{"formula": "AlGeTe3", "sg": "P-31m", "xc": "perturbation theory (r²SCAN)", "ε∞ used in AMSET": 10.5}
{"formula": "LaRb₂Cl₅", "sg": "Pnma, orthorhombic", "xc": "r2SCAN", "formation energy from the elements [eV per atom]": -2.6}
{"formula": "Al2GeO5", "sg": "I41/amd", "xc": "HSE06", "computed minimum direct energy gap [eV]": 5.78}
{"formula": "Ga₂CuAsTe₂", "sg": "Cmc2₁, orthorhombic", "xc": "r²SCAN+rVV10", "bulk elastic modulus [GPa]": 58}
{"formula": "In₆TeO₁₂", "sg": "R3̄, rhombohedral", "xc": "phonons at Γ and the response to a field (r²SCAN)", "AMSET input static dielectric constant ε0": 14.7, "effective POP energy [meV]": 56}
{"formula": "Hf9Mo4Co", "sg": "P63/mmc", "case": "(10-10) surface, no spin", "xc": "r2SCAN", "surface energy σ [J/m^2]": 2.3}
{"formula": "Sr₃SbN", "sg": "P6₃/mmc, hexagonal", "xc": "r²SCAN+rVV10", "net magnetic moment μ [μ_B/atom]": 0.0}
{"formula": "CdHgO₂", "sg": "C2/m, monoclinic", "xc": "r2SCAN", "formation energy from the elements [eV per atom]": -0.8}
{"formula": "double perovskite TaScBa₂O₆", "xc": "Boltzmann equation in r²SCAN", "off-diagonal fraction κOD/κL at 300 K (BTE, r2SCAN) [%]": 4.90, "ratio of κL in the most conductive direction to that in the least conductive at 300 K (Boltzmann transport, r²SCAN)": 1.00, "smallest principal value of the lattice thermal conductivity tensor at 300 K from the Boltzmann transport equation with r²SCAN [W/(m K)]": 7.53, "r2SCAN average phonon linewidth-to-frequency ratio at 300 K [%]": 1.8, "orientation-averaged phonon thermal conductivity at 300 K from r²SCAN Boltzmann transport calculations [W/(m K)]": 7.53}
{"formula": "MnLiRbTe₂", "sg": "I4̄m2, tetragonal", "xc": "r²SCAN+rVV10", "remark": "without scattering by spins", "r2SCAN phonon thermal conductivity in the a direction at 300 K from Boltzmann transport theory [W/(m K)]": 2.22, "κL along b at 300 K (r2SCAN, phonon BTE) [W/(m K)]": 2.22, "c-axis κ_lat at 300 K from first-principles Boltzmann transport (r²SCAN) [W/(m K)]": 1.00, "r2SCAN-BTE orientationally averaged lattice thermal conductivity at 300 K in the isotopically pure limit [W/(m K)]": 1.84, "r2SCAN-BTE phonon thermal conductivity at 300 K, maximised over all directions [W/(m K)]": 2.22}
{"formula": "CdAg₂SiSe₂S₂", "sg": "C2, monoclinic", "xc": "r²SCAN+rVV10", "volumetric mass density [g/cm³]": 5.12, "ΔE vs. competing phases [meV/atom]": 36, "cohesive energy [eV per atom]": 3.48}
{"formula": "RuLaCa₂O₆", "sg": "Pc, monoclinic", "xc": "HSE06", "remark": "without spin-orbit coupling", "Nv*K* for holes (HSE06)": 1.1, "hole mass mh along the lowest-mass direction with the HSE06 hybrid functional [m0]": 2.85, "largest principal hole effective mass (HSE06) [m0]": 10.38, "smallest HSE06 direct gap between the top two valence bands near the band edge [eV]": 0.08, "assured HSE06 complexity factor for holes": 1.1, "assured hole DOS mass mdh calculated with the HSE06 hybrid functional [m0]": 3.60}
{"formula": "Ti₃Ba₄O₁₀", "sg": "I4/mmm, tetragonal", "xc": "r2SCAN", "cell volume per atom [Å3/atom]": 14}
{"formula": "HgAg₂SiTe₃Se", "sg": "Cm, monoclinic", "xc": "r2SCAN", "r2SCAN λep at a hole doping of 0.05 h⁺/atom": 0.331, "r2SCAN logarithmically averaged phonon energy ħω_log at a doping of 0.05 holes per atom [meV]": 5.4, "anisotropic Tc at a doping of 0.05 holes per atom (r2SCAN) [K]": 0.0, "r2SCAN superconducting transition temperature at a doping of 0.05 holes per atom [K]": 0.0}
{"formula": "GaInAg₂Se₄", "sg": "I4̄, tetragonal", "xc": "AMSET without the carriers' screening of phonons (r²SCAN's bands fitted to HSE06's, with spin-orbit coupling)", "electron mobility at 600 K (AMSET) [cm²/(V s)]": 237, "maximum n-type power factor at 600 K (AMSET) [μW/(cm K²)]": 5.2, "n-type Seebeck coefficient S (10¹⁹ cm⁻³, 600 K, AMSET) [uV/K]": -140, "maximum n-type thermoelectric figure of merit at 600 K for an assumed κL": 0.25, "electron mobility μe at 600 K along the second-highest-mobility axis (AMSET) [cm²/(V s)]": 225, "inverse electron lifetime due to polar phonons in the impurity-free crystal at 600 K [per ps]": 53.2}
{"formula": "MgLi₂GeTe₄", "sg": "I4̄, tetragonal", "xc": "HSEsol, of the electrons alone, at long wavelengths", "birefringence": 0.090, "refraction index": 2.431}
{"formula": "ScPt2Si", "sg": "Cmcm", "xc": "G0W0@r²SCAN", "excited-electron lifetime at 2 eV from one-shot GW [fs]": 8.6, "electron λ_inel (2 eV, G₀W₀) [nm]": 2.1, "electron λ_inel (5 eV, G₀W₀) [nm]": 0.7, "τh at 2 eV (G₀W₀) [fs]": 9.8, "inelastic mean free path (IMFP) of 2 eV holes from G₀W₀ [nm]": 2.9}
{"formula": "AgZrSc₂", "sg": "Fm3̄m, cubic", "xc": "r2SCAN", "rms Fermi velocity [10⁵ m/s]": 4.04, "plasma frequency ωp along a [eV]": 3.16, "plasma energy along the b direction [eV]": 3.16, "ωp (E ∥ c) [eV]": 3.16}
{"formula": "MoSr₃N₄", "sg": "Pbca, orthorhombic", "xc": "HSE06", "net magnetic moment μ [μ_B/atom]": 0.0}
{"formula": "MoV₃O₆", "sg": "R3, rhombohedral", "xc": "r²SCAN+U", "shear elastic modulus [GPa]": 62, "Young modulus [GPa]": 170}
{"formula": "Zr2Ge", "sg": "I4/mcm", "case": "(001) surface", "xc": "r2SCAN", "surface energy σ [J/m^2]": 2.0}
{"formula": "MgScSbTe", "sg": "P6₃mc, hexagonal", "xc": "Meep, on r²SCAN+rVV10 with the gap of HSE06", "extinction ratio of the wire grid at 365 nm [dB]": 42.6, "WGP transmittance at 365 nm [%]": 59}
{"formula": "zinc selenide (ZnSe)", "sg": "P6₂22, hexagonal", "xc": "AMSET without the carriers' screening of phonons (r²SCAN's bands fitted to HSE06's, with spin-orbit coupling)", "polar optical phonon (POP) fraction of intrinsic electron scattering at 600 K [%]": 97, "thermoelectric power factor (PF) anisotropy ratio, best/worst axis, with electron doping optimised for the best axis (AMSET, T = 600 K)": 1.0, "n-type PF_max at 600 K (AMSET, best axis) [μW/(cm K²)]": 4.4, "electrical conductivity at an electron concentration of 10¹⁹ cm⁻³ and 600 K (AMSET) [S/cm]": 219, "AMSET-calculated mobility at 600 K for an electron concentration of 10¹⁹ cm⁻³ [cm²/(V s)]": 136}
{"formula": "Al₂CS", "sg": "P3̄m1, trigonal", "xc": "r2SCAN", "cell volume per atom [Å3/atom]": 16}
{"formula": "Sc₄TeS₅", "sg": "C2/m, monoclinic", "xc": "r2SCAN", "bulk elastic modulus [GPa]": 52}
{"formula": "ZrHf₂O", "sg": "Cc, monoclinic", "xc": "LDA", "bulk elastic modulus [GPa]": 163}
{"formula": "Fe₆LiGe₄", "sg": "R3̄m, rhombohedral", "case": "(011̄2) surface plane", "xc": "r2SCAN", "surface energy σ [J/m^2]": 1.3}
{"formula": "lithium dichromate (Li₂Cr₂O₇)", "sg": "C2/c, monoclinic", "xc": "r2SCAN", "formation energy from the elements [eV per atom]": -2.0}
{"formula": "Pt5ZnAs", "sg": "P4/mmm", "xc": "r2SCAN", "formation energy from the elements [eV per atom]": -0.4}
{"formula": "Sr2Ga2S5", "sg": "Pbca", "case": "(021) surface", "xc": "r2SCAN", "surface energy σ [J/m^2]": 0.6}
{"formula": "NaSn3Te4", "sg": "Cmmm", "xc": "PBEsol", "line resistivity at 8 nm linewidth and 300 K (square cross-section) [μΩ cm]": 88.8}
{"formula": "GaCd₂CuTe₄", "sg": "I4̄2m, tetragonal", "xc": "r²SCAN+rVV10", "r2SCAN-BTE phonon thermal conductivity at 300 K, maximised over all directions [W/(m K)]": 4.54}